HSE06 (partly with r2SCAN force constants) + T-matrix and Boltzmann transport predicts that the point defect Ba<sub>Mg</sub> in MgO [Fm-3m] (neutral charge state, defect density 1×10²⁰ cm⁻³) (remark: the same calculation in r2SCAN missed its lab check) has a lattice thermal conductivity at 200 K of 46.5 W/(m K), a lattice thermal conductivity at 400 K of 27.2 W/(m K) and a lattice thermal conductivity at 600 K of 18.8 W/(m K).
PBEsol (partly with r2SCAN force constants) + T-matrix and Boltzmann transport gives Cr on Ga's site in wurtzite GaN [P63mc] (charge +1, 2 unpaired electrons, no free-carrier scattering, 1e20 defects/cm³, averaged over directions) (remark: the same calculation in r2SCAN missed its lab check on dopants that give free carriers; the defect's scattering is probably a little low; leaves out scattering by the defect's spin or reorientation; the change in the bonds probably reaches beyond the atoms calculated; from a small supercell, whose images affect the defect strongly) a lattice thermal conductivity at 200 K of 287 W/(m K), a lattice thermal conductivity at 400 K of 129 W/(m K) and a lattice thermal conductivity at 600 K of 83.6 W/(m K).
HSE06 (partly with r2SCAN force constants) + T-matrix and Boltzmann transport gives the point defect Cu<sub>i</sub> in β-Ga<sub>2</sub>O<sub>3</sub> [C2/m] (defects of charge +1 at 1×10²⁰ cm⁻³, no scattering by free electrons or holes, mean over crystal directions) (remark: the same calculation in r2SCAN missed its lab check on dopants that give free carriers; the defect's scattering is probably a little low) a lattice thermal conductivity at 200 K of 21.2 W/(m K), a lattice thermal conductivity at 400 K of 10.3 W/(m K) and a lattice thermal conductivity at 600 K of 6.98 W/(m K).
HSE06 (partly with r2SCAN force constants) + T-matrix and Boltzmann transport predicts that the point defect Al<sub>Ga</sub> in ZnInGaO<sub>4</sub> [R3m] (direction-averaged, ordered cell, neutral charge state, n<sub>def</sub> = 1×10^20 cm^-3) (remark: the same calculation in r2SCAN missed its lab check; the real, disordered material conducts heat much less well) has a lattice thermal conductivity at 200 K of 42.8 W/(m K), a lattice thermal conductivity at 400 K of 17.4 W/(m K) and a lattice thermal conductivity at 600 K of 10.9 W/(m K).
r2SCAN + T-matrix and Boltzmann transport gives the point defect H<sub>P</sub> in zinc-blende InP (neutral, off-site H, vacancy–interstitial-like, defect concentration 1×10²⁰ cm⁻³) (remark: this method missed its lab check) a lattice thermal conductivity at 200 K of 23.8 W/(m K), a lattice thermal conductivity at 400 K of 14.1 W/(m K) and a lattice thermal conductivity at 600 K of 10.3 W/(m K).
HSE06 (partly with r2SCAN force constants) + T-matrix and Boltzmann transport predicts that Cd on Al's site in α-Al2O3 [R-3c] (charge -1, no free-carrier scattering, 1e20 defects/cm³, averaged over directions) (remark: the same calculation in r2SCAN missed its lab check on dopants that give free carriers; the defect's scattering is probably a little low; may not be converged in the phonon mesh) has a lattice thermal conductivity at 200 K of 42.5 W/(m K), a lattice thermal conductivity at 400 K of 20.1 W/(m K) and a lattice thermal conductivity at 600 K of 13.8 W/(m K).
HSE06 (partly with r2SCAN force constants) + T-matrix and Boltzmann transport gives Fe on In's site in bixbyite In2O3 [Ia-3] (S6-symmetric In site, neutral, 5 unpaired electrons, 1e20 defects/cm³) (remark: the same calculation in r2SCAN missed its lab check; leaves out scattering by the defect's spin or reorientation) a lattice thermal conductivity at 200 K of 21.0 W/(m K), a lattice thermal conductivity at 400 K of 9.07 W/(m K) and a lattice thermal conductivity at 600 K of 6.10 W/(m K).
PBEsol (partly with r2SCAN force constants) + T-matrix and Boltzmann transport predicts that the point defect In<sub>Al</sub> in zinc-blende AlAs (neutral charge state, defect density 1×10²⁰ cm⁻³) (remark: the same calculation in r2SCAN missed its lab check) has a lattice thermal conductivity at 200 K of 45.9 W/(m K), a lattice thermal conductivity at 400 K of 25.7 W/(m K) and a lattice thermal conductivity at 600 K of 17.7 W/(m K).
HSE06 (partly with r2SCAN force constants) + T-matrix and Boltzmann transport predicts that Er on In's site in zinc-blende InAs [F-43m] (neutral, 1e20 defects/cm³) (remark: the same calculation in r2SCAN missed its lab check) has a lattice thermal conductivity at 200 K of 20.8 W/(m K), a lattice thermal conductivity at 400 K of 11.6 W/(m K) and a lattice thermal conductivity at 600 K of 7.94 W/(m K).
HSE06 (partly with r2SCAN force constants) + T-matrix and Boltzmann transport predicts that the point defect W<sub>Si</sub> in 4H-SiC (4H structure, k site of the Si sublattice, defect charge +2, 1e20 defects per cm³, phonon-carrier scattering excluded, isotropic average) (remark: the same calculation in r2SCAN missed its lab check on dopants that give free carriers; the defect's scattering is probably a little low; from a small supercell, whose images affect the defect strongly) has a lattice thermal conductivity at 200 K of 177 W/(m K), a lattice thermal conductivity at 400 K of 106 W/(m K) and a lattice thermal conductivity at 600 K of 79.0 W/(m K).
PBEsol (partly with r2SCAN force constants) + T-matrix and Boltzmann transport predicts that C on Si's site in diamond cubic Si [Fd-3m] (neutral, 1e20 defects/cm³) (remark: the same calculation in r2SCAN missed its lab check) has a lattice thermal conductivity at 200 K of 165 W/(m K), a lattice thermal conductivity at 400 K of 72.0 W/(m K) and a lattice thermal conductivity at 600 K of 46.6 W/(m K).
PBEsol (partly with r2SCAN force constants) + T-matrix and Boltzmann transport gives N on O's site in wurtzite ZnO [P63mc] (charge -1, no free-carrier scattering, 1e20 defects/cm³, averaged over directions) (remark: the same calculation in r2SCAN missed its lab check on dopants that give free carriers; the defect's scattering is probably a little low) a lattice thermal conductivity at 200 K of 73.6 W/(m K), a lattice thermal conductivity at 400 K of 30.7 W/(m K) and a lattice thermal conductivity at 600 K of 18.3 W/(m K).
HSE06 (partly with r2SCAN force constants) + T-matrix and Boltzmann transport gives interstitial N in zinc-blende BP [F-43m] (charge +1, no free-carrier scattering, 1e20 defects/cm³) (remark: the same calculation in r2SCAN missed its lab check on dopants that give free carriers; from a small supercell, whose images affect the defect strongly) a lattice thermal conductivity at 200 K of 325 W/(m K), a lattice thermal conductivity at 400 K of 151 W/(m K) and a lattice thermal conductivity at 600 K of 107 W/(m K).
PBEsol (partly with r2SCAN force constants) + T-matrix and Boltzmann transport predicts that the point defect Fe<sub>i</sub> in diamond (C) (1 × 10²⁰ cm⁻³ defects in the +1 charge state, 1 unpaired electron each, excluding scattering by free carriers) (remark: the same calculation in r2SCAN missed its lab check on dopants that give free carriers; leaves out scattering by the defect's spin or reorientation; from a small supercell, whose images affect the defect strongly) has a lattice thermal conductivity at 200 K of 762 W/(m K), a lattice thermal conductivity at 400 K of 345 W/(m K) and a lattice thermal conductivity at 600 K of 301 W/(m K).
PBEsol (partly with r2SCAN force constants) + T-matrix and Boltzmann transport predicts that the point defect Ru<sub>B</sub> in cubic BAs [F-43m] (charge state +1, free-carrier scattering neglected, defect concentration 1 × 10²⁰ cm⁻³) (remark: the same calculation in r2SCAN missed its lab check on dopants that give free carriers; from a small supercell, whose images affect the defect strongly) has a lattice thermal conductivity at 200 K of 192 W/(m K), a lattice thermal conductivity at 400 K of 129 W/(m K) and a lattice thermal conductivity at 600 K of 102 W/(m K).
PBEsol (partly with r2SCAN force constants) + T-matrix and Boltzmann transport predicts that the point defect O<sub>N</sub> in beta-Si<sub>3</sub>N<sub>4</sub> (N site at Wyckoff 2c (3-fold axis), q = -1, without phonon–carrier scattering, defect density 1e20 cm⁻³, orientational average) (remark: the same calculation in r2SCAN missed its lab check on dopants that give free carriers; the defect's scattering is probably a little low; this method makes the pure crystal's conductivity far too high) has a lattice thermal conductivity at 200 K of 137 W/(m K), a lattice thermal conductivity at 400 K of 70.2 W/(m K) and a lattice thermal conductivity at 600 K of 48.2 W/(m K).